Computed values

1. Tl<sub>2</sub>Ag<sub>2</sub>HfTe<sub>4</sub> (C222, no. 21): HSE formation energy per atom -0.5 eV per atom
2. MgB<sub>2</sub>O<sub>4</sub> (C2/c, no. 15): LDA formation energy per atom -2.9 eV per atom
3. Nb<sub>3</sub>N<sub>2</sub> (Immm, no. 71): r²SCAN formation energy per atom -1.1 eV per atom
4. AgCd<sub>2</sub>AlTe<sub>4</sub> (I-4, no. 82): r²SCAN formation energy per atom -0.5 eV per atom
5. Sc4O (Cmm2): r²SCAN formation energy per atom -1.3 eV per atom
6. Zr<sub>2</sub>Si (I4/mcm, no. 140): optB86b-vdW formation energy per atom -0.8 eV per atom; vs measured: formation enthalpy = -210 kJ/mol (298 K)
7. MgAlO(BO3) (Ccc2): r²SCAN formation energy per atom -2.9 eV per atom
8. Ba<sub>2</sub>ThS<sub>4</sub> (Pbam, no. 55): r2SCAN+rVV10 formation energy per atom -2.4 eV per atom